* Si(111) covered by 1 ML H (one per top Si atom), etch step (*Si)2SiBr2 + Br(g) → (*Si)SiBr3 + *Si• (Br• breaking the Si-Si back bond; once the site has reacted with 1 HBr), cell area 1.15 nm²: r²SCAN+rVV10 (remark: not checked against measurements; without the halogen atom's spin-orbit coupling) adsorption energy E_ads prior to reaction, with negative values for exothermic adsorption -0.47 eV